{"formula": "Pca2_1 ZrO2 (100) slab in vacuum (6 cation layers)", "case": "polar c axis, coverage of 2 HF per 26 Å² on each face", "xc": "r2SCAN on r2SCAN+rVV10 geometries", "remark": "not checked against measurements; sensitive to the arrangement of H", "magnitude of the vacuum potential step across the slab [eV]": 0.00}
{"formula": "amorphous indium zinc oxide with an atomic In:Zn ratio of 1:3", "case": "O atom (bonded to 3 In and 1 Zn; 3.68 Å from the defect) at an O vacancy (charge +2; the missing O was bonded to 1 In and 3 Zn; nearest metals Zn at 2.0 Å, Zn at 2.3 Å, In at 2.6 Å, Zn at 2.7 Å and Zn at 3.3 Å)", "xc": "LAK on r2SCAN geometries", "remark": "such values missed their lab check; a learned potential made the glass", "C_Q (e²qQ/h) of ¹⁷O [MHz]": 3.46}
{"formula": "bare molybdenum(110)", "case": "reaction MoCl5 → MoCl4* + Cl* at a full inhibitor layer of butanethiol (bound by BuSH → C4H9S* + ½ H2; 5.9 per nm²), surface cell area 1.54 nm², p = 10 Pa", "xc": "transition-state theory on optB88-vdW//r2SCAN+rVV10", "remark": "not checked against measurements; each molecule is taken to wait as the bound ion; from a constrained structure, not a true saddle; its electronic state is in doubt; the inhibitors move aside, over an unknown barrier; the top may be a constrained point on the way into the layer; with estimated vibrations", "log10(k_rev/s⁻¹) at 400 °C": 2.2}
{"formula": "amorphous InGaZnO4", "case": "In atom (neighbours O at 2.12, 2.14, 2.19, 2.20, 2.22 and 2.33 Å; nearest metal In at 3.16 Å; 4.0 Å from the defect) at an O vacancy (charge +1; the missing O was bonded to 2 Ga and 1 Zn; nearest metals Ga at 1.8 Å, Ga at 1.8 Å, Zn at 2.4 Å, Ga at 3.9 Å and In at 3.9 Å)", "xc": "HSE06 on r2SCAN geometries", "remark": "not checked against measurements; a learned potential made the glass; this method's Ga and In couplings were 30 to 70% too small in two measured radicals; the isotropic part lacks core polarization; this form is never the stable one in HSE06", "¹¹⁵In hyperfine tensor average (Axx + Ayy + Azz)/3 [MHz]": -12.0, "principal value of A(¹¹⁵In) with the smallest magnitude [MHz]": -11.0, "principal hyperfine parameter Aii of ¹¹⁵In (second largest in magnitude) [MHz]": -12.4, "A_max(¹¹⁵In) (hyperfine principal value of largest magnitude) [MHz]": -12.5}
{"formula": "amorphous Si3N4 with 4.3 NH2 and 4.3 NH per nm²", "case": "bis(tert-butylimido)bis(dimethylamido)molybdenum adsorbed on a full inhibitor layer of acetic acid (bound by AcOH + NH2* → C2H3O2* + NH3; 4.3 per nm²), less one molecule per cell,, 1.16 nm² cell", "xc": "transition-state theory on HSE06-D3(BJ)//r2SCAN+rVV10", "remark": "not checked against measurements; one patch of a glass that a learned potential made; the slab has a lower form; with estimated vibrations", "Arrhenius desorption activation energy of the intact molecule at 250 °C [eV]": 0.92, "common logarithm of k_des in s⁻¹ for the molecularly adsorbed species leaving intact at 150 °C": 8.8, "common logarithm of k_des in s⁻¹ for the molecularly adsorbed species leaving intact at 250 °C": 10.9, "common logarithm of k_des in s⁻¹ for the molecularly adsorbed species leaving intact at 350 °C": 12.3}
{"formula": "amorphous Si2N2O with surface NH2 (1.7 nm⁻²), OH (3.4 nm⁻²) and NH (3.4 nm⁻²)", "case": "band of the bend of OH bonded to Si (the highest in wavenumber of 3 such; 2 modes per cell), cell area 1.2 nm²", "xc": "PBEsol", "remark": "not checked against measurements; one small patch, and a learned potential made the glass", "integrated IR absorption intensity per cell, polarised along the surface normal [km/mol]": 130}
{"formula": "gas-phase reaction SnF4(py) → SnF4 + pyridine", "case": "py: pyridine", "xc": "a collision-limit estimate on ωB97M-V//PBE0-D3(BJ)", "remark": "not checked against measurements", "upper bound on log10(k∞/s⁻¹) at 200 °C": 4.1, "upper bound on log10(k∞/s⁻¹) at 300 °C": 6.5, "upper bound on log10(k∞/s⁻¹) at 400 °C": 8.2}
{"formula": "amorphous In-Ga-Zn oxide (In:Ga:Zn = 1:3:6)", "case": "O atom (bonded to 1 Ga and 3 Zn; 3.96 Å from the defect) at an O vacancy (charge 0; the missing O was bonded to 1 In, 1 Ga and 1 Zn; nearest metals Ga at 1.7 Å, In at 1.8 Å, Zn at 2.5 Å, Zn at 3.3 Å and Zn at 3.5 Å)", "xc": "r2SCAN", "remark": "such values missed their lab check; a learned potential made the glass", "C_Q (e²qQ/h) of ¹⁷O [MHz]": -1.23, "electric-field-gradient (EFG) asymmetry η": 0.34}